{"formula": "cubic RhK₂RbH₆", "sg": "Fm-3m", "xc": "r²SCAN", "atomic volume [Å3/atom]": 15.4}
{"formula": "tetragonal Ga₂Cu₂PdNiTi₂", "sg": "P-4m2", "xc": "r²SCAN", "number of electrons in occupied 3d states per Cu atom": 9.7, "DOS-weighted average of E − EF over occupied Cu 3d states [eV]": -3.55, "number of electrons in occupied 4s states per Ga atom": 1.2, "DOS-weighted average of E − EF over occupied Ga 4s states [eV]": -7.46, "number of electrons in occupied 4p states per Ga atom": 2.8, "DOS-weighted average of E − EF over occupied Ga 4p states [eV]": -3.45}
{"formula": "monoclinic SnLaRbS₄", "sg": "P2₁/m", "xc": "r2SCAN+rVV10", "Vzz(Rb) [×10²¹ V/m²]": 1.83, "EFG asymmetry parameter η at the Rb site": 0.50, "absolute value of the nuclear quadrupole coupling constant of rubidium [MHz]": 5.90, "frequency of the uppermost Rb NQR line [MHz]": 3.07, "Vzz(La) [×10²¹ V/m²]": 10.4, "EFG asymmetry parameter η at the La site": 0.96}
{"formula": "Ca2YTe3", "sg": "Immm", "xc": "r2SCAN+rVV10", "density of states at the Fermi energy [per eV per atom]": 0.35}
{"formula": "monoclinic La₄Sb₂PN₂", "sg": "C2/m", "xc": "r2SCAN+rVV10", "absorption cross section per unit volume of a small sphere in water from 400 to 700 nm [μm²/μm³]": 7.4, "absorption cross section per unit volume of a small sphere in water from 700 to 1350 nm [μm²/μm³]": 5.5}
{"formula": "monoclinic VTiMnSe₂S₂", "sg": "Cm", "xc": "r²SCAN", "absolute value of the nuclear quadrupole coupling constant of titanium [MHz]": 15.4, "frequency of the uppermost Ti NQR line [MHz]": 3.30, "Vzz(V) [×10²¹ V/m²]": -1.53, "EFG asymmetry parameter η at the V site": 0.60, "absolute value of the nuclear quadrupole coupling constant of vanadium [MHz]": 1.93, "frequency of the uppermost V NQR line [MHz]": 0.398}
{"formula": "monoclinic Y₄AsP₂Se", "sg": "P2/m", "xc": "r²SCAN", "atomic volume [Å3/atom]": 23.6}
{"formula": "tetragonal CuRh₂YB", "sg": "P4/mmm", "xc": "r²SCAN", "remark": "metallic, and in good metals electrons carry most of the heat", "Pugh ratio (K/G)": 4.17, "longitudinal acoustic velocity [km s⁻¹]": 5.17, "transverse sound velocity [km s⁻¹]": 2.20, "Debye velocity [km s⁻¹]": 2.49, "Debye temperature TD [K]": 305, "minimum lattice thermal conductivity κ_min [W/m·K]": 0.90}
{"formula": "tetragonal Ir₄Co₅", "sg": "I4/mmm", "case": "193Ir Mössbauer parameters", "xc": "r²SCAN", "iridium isomer shift referenced to metallic iridium [mm/s]": 0.39}
{"formula": "monoclinic Pt₈GeSi₂", "sg": "C2/m", "xc": "r²SCAN", "Fermi-level DOS including spin-orbit effects [per eV per atom]": 0.37}
{"formula": "orthorhombic europium disilicate", "sg": "Pnma", "xc": "r²SCAN", "atomic volume [Å3/atom]": 13.4}
{"formula": "trigonal AlGa₂Ni₃", "sg": "P-3m1", "xc": "r²SCAN", "G [GPa]": 60.7, "modulus of elasticity in tension [GPa]": 163, "Poisson's coefficient ν": 0.35, "crystal density [g/cm^3]": 8.00, "bulk modulus (K) [GPa]": 177, "AU": 3.6}
{"formula": "monoclinic BiBaAs", "sg": "C2/m", "xc": "r2SCAN+rVV10", "atomic volume [Å3/atom]": 35.3}
{"formula": "orthorhombic Ga₄Ir₅Y₂", "sg": "Fmmm", "xc": "r²SCAN", "number of electrons in occupied 4d states per Y atom": 1.8, "DOS-weighted average of E − EF over occupied Y 4d states [eV]": -2.69, "number of electrons in occupied 5d states per Ir atom": 8.1, "DOS-weighted average of E − EF over occupied Ir 5d states [eV]": -2.66, "number of electrons in occupied 4s states per Ga atom": 1.1, "DOS-weighted average of E − EF over occupied Ga 4s states [eV]": -7.27}
{"formula": "AgMgGaSe3", "sg": "Cm", "xc": "r2SCAN+rVV10", "electron mass parallel to the b-axis [m0]": 0.12, "electron effective mass at 24° from the c axis [m0]": 0.18, "effective mass of conduction electrons along a direction inclined 24° to the reciprocal lattice vector a* [m0]": 0.21}
{"formula": "Y2GaAl", "sg": "P21/m", "xc": "r²SCAN", "number of electrons in occupied 4d states per Y atom": 1.9, "DOS-weighted average of E − EF over occupied Y 4d states [eV]": -1.41, "number of electrons in occupied 4s states per Ga atom": 1.1, "DOS-weighted average of E − EF over occupied Ga 4s states [eV]": -6.25, "number of electrons in occupied 4p states per Ga atom": 2.5, "DOS-weighted average of E − EF over occupied Ga 4p states [eV]": -1.79}